Simulation summary

Q: What does optB88-vdW//rev-vdW-DF2 give for the NiCl(a) → Ni(a) + Cl(a) dissociation step on the Al-terminated NiAl(100) facet (remark: the same calculation in rev-vdW-DF2 missed its lab check)?
A: The activation barrier relative to the adsorbed reactant is 0.31 eV.

Q: What does r2SCAN give for a Sr-for-Sc substitution (Sr$_\text{Sc}$) in Al$_{7}$ScN$_{8}$ (Cm) (alloy with ordered site occupancies)?
A: The Q$_{Bader}$(Sr), q = -1 is 1.37 e.

Task: estimate the RPBE on r2SCAN geometries result for Au$_\text{i}$ diffusion in TiB$_{2}$ (P6/mmm) (remark: not checked against measurements).
Answer: migration energy in the (001) plane 2.72 eV, upper bound on the migration barrier for three-dimensional diffusion 3.24 eV, E$_{int}$ − E$_{min}$, with E$_{int}$ for the true interstitial and E$_{min}$ for the lowest-energy form, on a host site 2.30 eV and activation energy for migration as a true interstitial, with no stop on a host atom's site 0.42 eV

Task: estimate the r2SCAN+rVV10 result for a Ruddlesden-Popper Sr$_{4}$Ti$_{3}$O$_{10}$ supercell (2 f.u.) in which Ba replaces 4 of the Sr atoms (lowest arrangement found, stress-free, space group Fmm2, the ideal Ruddlesden-Popper cell's axes a ≤ b) (remark: this method missed its lab check; functionals disagree on whether it's polar; the cell is polar, so this may be a frozen ferroelectric's response).
Answer: frequency of the soft mode polarized along a 80 cm^-1, soft-mode frequency (E ∥ b) 80 cm^-1, c-axis soft-mode frequency 130 cm^-1, soft-mode dielectric strength normalised to the sum over all polar phonons (E ∥ a) 0.23, Δε$_{soft}$/ε$_{ion}$ along b 0.23 and ratio of the soft-mode dielectric strength to the ionic permittivity along c 0.11

Task: estimate the PBEsol on r2SCAN geometries result for low-density a-SiO$_{2}$ with one extra Ni atom (total charge +2, E$_{F}$ halfway between the band edges, sample mean over cells with the metal at each cell's lowest-energy site) (remark: not checked against measurements; the glass is a bond-switching model).
Answer: E$_{sol}$ (ref. bulk Ni) 5.38 eV and solution energy referenced to the isolated Ni atom -0.08 eV

Q: What does HSE06 on r2SCAN geometries give for an O atom (bonded to 1 In, 1 Ga and 2 Zn; 2.78 Å from the defect) at interstitial H (charge -1; as H on metal; nearest metals Zn at 1.6 Å, In at 1.9 Å, Ga at 2.8 Å, In at 2.9 Å and Ga at 3.0 Å) in amorphous In-Ga-Zn oxide (In:Ga:Zn = 4:1:1) (remark: such values missed their lab check; a learned potential made the glass; usually not the lowest form at this charge; includes a lasting rearrangement of the glass)?
A: The ¹⁷O quadrupole coupling constant (C_Q) is 2.63 MHz.

Q: What does HSE06 give for V_O defect in the interface region of a-Al$_{2}$O$_{3}$ on a-SiO$_{2}$ (0.9 Å into the amorphous SiO2 from interface 1, total charge 0, reaction: Si-Si + H2O → Si-OH + H-Si) (remark: one path at one site in one model; an end point may not be fully relaxed; the path dips below its end; the products have a lower arrangement; not checked against measurements)?
A: The reaction energy (negative = exothermic) is 0.75 eV.

Q: What does rev-vdW-DF2 give for solid W(iPr-amd)(C5Me5)(C3H9NSi) (C3H9NSi has SMILES C[Si](C)(C)[N-2]) (8 formula units per primitive cell of the P21/c molecular crystal)?
A: The mean distance between bonded tungsten and nitrogen atoms is 2.023 Å, the mean distance between bonded tungsten and carbon atoms is 2.360 Å, the shortest intermolecular hydrogen–hydrogen contact distance is 2.04 Å, the shortest intermolecular carbon–carbon contact distance is 3.29 Å and the intermolecular d$_{min}$(C···H) is 2.75 Å.

Task: estimate the r2SCAN result for an In atom (bonded to 5 O; 2.90 Å from the defect) at interstitial H (charge -1; as a hydroxyl; nearest metals Zn at 2.6 Å, In at 2.9 Å, In at 2.9 Å, Ga at 3.0 Å and In at 3.1 Å) in amorphous multicomponent oxide with In, Ga and Zn cations in a mole ratio of 3:1:1 (remark: such values missed their lab check, which had only other elements; a learned potential made the glass; it may ionize in a larger cell; metals trap two of the electrons, and in HSE06 such forms are almost never as stable as charge +1).
Answer: ¹¹⁵In NQCC (C_Q) 235 MHz and electric field gradient asymmetry parameter 0.62

Task: estimate the LAK on r2SCAN geometries result for an In atom (neighbours O at 2.11, 2.13, 2.17 and 2.23 Å; H at 1.79 Å; nearest metal Zn at 3.02 Å; 1.79 Å from the defect) at an O vacancy with one H 2.3 Å away (charge -1; as H on metal; the missing O was bonded to 3 In and 1 Ga; the metals nearest to the vacant site are In at 1.9 Å, In at 1.9 Å, Ga at 2.1 Å, In at 2.6 Å and Ga at 3.6 Å) in am-InGaZnO$_{4}$ (remark: such values missed their lab check, which had only other elements; a learned potential made the glass; it may ionize in a larger cell; metals trap two of the electrons, and in HSE06 such forms are almost never as stable as charge +1).
Answer: ¹¹⁵In NQCC (C_Q) 242 MHz and electric field gradient asymmetry parameter 0.78

Task: estimate the PBEsol result for the band of the symmetric C-H stretch of CH2 bonded to C and N (the lower in wavenumber of 2 such; one mode per cell) at the reacting site after the step Hf(NEtMe)4 → Hf(NEtMe)3* + NEtMe* on adsorbate-free Ge(100) with tilted dimers in a p(2×2) arrangement (1.3 nm² supercell) (remark: not checked against measurements; another conformer than in r2SCAN+rVV10; the product may have lower forms).
Answer: IR intensity per cell with the field normal to the surface 22 km/mol

Task: estimate the G0W0@ωB97X-D3(BJ)//ωB97X-D3(BJ) result for gaseous GaCl2(NSi2H6) (name: dichloro(disilylamido)gallium).
Answer: vertical ionization energy from occupied level 1 (counted from the HOMO, degenerate levels as one) 10.5 eV